Computed values

Q: What does r2SCAN+rVV10 give for Pd$_{4}$Ag$_{3}$H$_{3}$ (space group R-3m, no. 166)?
A: The average volume per atom is 11.7 A^3/atom.